Calculated properties

With HSE06, we obtain for F on N's site in BN (F-43m) an emission width at 300 K (hole capture at charge +1) of 0.52 eV.

With r²SCAN on r²SCAN+rVV10 geometries, we obtain for intact adsorbed InEt3 on hydroxylated α-Al2O3 (0001) facet with bridge-bonded OH at a surface concentration of 15.3/nm² (coverage = 0.73/nm2) a shift of the vacuum level by the adsorbate (relative to the adsorbate-free surface) of 0.50 eV.

With harmonic transition-state theory on rev-vdW-DF2, we obtain for the reaction Ti(NH)F4* → Ti(NH)F3* + F* on N/Ti-terminated TiN(100) (remark: this method missed its lab check on barriers) a log10 of the forward rate constant in s⁻¹ (200 °C) of 0.2, a log10 of the forward rate constant in s⁻¹ (300 °C) of 2.4, a log10 of the forward rate constant in s⁻¹ (400 °C) of 4.0 and a log10 of the backward rate constant in s⁻¹ (300 °C, per site at unit coverages) of 2.6.

Calculations on a surface Si atom (bonded to O and 2 Ge, and to O of the adsorbate; 1.2 Å below the adsorbate-free surface's top heavy atom) beside reacted O3 (split into 3 × O (on Si)) on Si0.5Ge0.5(100), with OH on each dimer's Si and H on its Ge, on alternate sides of the row (coverage 0.82 per nm²) with r²SCAN ΔSCF on r²SCAN+rVV10 geometries (remark: one random arrangement of the alloy; other products may be lower) yield a core-level Si 2p3/2 binding energy (from the vacuum level of the adsorbate-free surface, calibrated to one measured line) of 105.34 eV, a core-level Si 2p3/2 binding-energy shift (relative to the substrate's own line) of 1.70 eV, an initial-state part of the Si 2p3/2 shift (relative to the substrate's own line) of 0.92 eV and a final-state (screening) part of the Si 2p3/2 shift (relative to the substrate's own line) of 0.78 eV.